F-terminated Si(100)-(2×1) (one F per dimer atom), etch step F2(g) → F (on a further Si) + F (on the site's neighbour Ge and the site's own Si), with the surface's Ge-Si (the named bond) parted (the first reaction of F2 near the Si-Ge back bond of (*Ge)2(*GeF)SiF; Ge in place of three of the site's Si neighbours), A_cell = 1.18 nm² by r²SCAN+rVV10 (remark: not checked against measurements) -> adsorption energy before reaction (negative if bound) -0.20 eV, reaction energy (from the separated reactants to the product) -5.86 eV
prereaction complex for the ligand exchange Al(CH₃)₂Cl(g) + SnCl₄(g) → Al(CH₃)Cl₂(g) + Sn(CH₃)Cl₃(g), 2S+1 = 1 by PW6B95-D3(BJ)//ωB97X-D3(BJ) (remark: not checked against measurements) -> enthalpy at 298 K relative to the separated reactants -40.4 kJ/mol
wurtzite indium nitride [P6₃mc, No. 186], C substituting for N, charge state q = 0, spin S = 1/2, defect density 1×10²⁰ cm⁻³ by HSE06 (partly with r²SCAN force constants) + T-matrix and Boltzmann transport (remark: the same calculation in r2SCAN missed its lab check; leaves out scattering by the defect's spin or reorientation; rough, as its electronic state depends on the k-points) -> mean phonon-defect scattering rate (0.5 THz) 0.32 ns⁻¹, mean phonon-defect scattering rate (1 THz) 6.9 ns⁻¹, mean phonon-defect scattering rate (1.5 THz) 53 ns⁻¹, mean phonon-defect scattering rate (2 THz) 99 ns⁻¹, mean phonon-defect scattering rate (3 THz) 41 ns⁻¹, mean phonon-defect scattering rate (4 THz) 27 ns⁻¹
4H-SiC [P63mc], B on Si's site next to Ge on Si's site, 4H polytype, charge -1, on the Si site with 4 C at 1.89 to 1.90 Å, atom: C with 1 B at 1.74 Å, 2 Si at 1.88 Å and 1 Ge at 1.96 Å, 1.7 Å from the defect by DFT (r2SCAN) -> Bader charge of C (ground state) -2.30 e, change in the Bader charge of C (from the perfect crystal) 0.47 e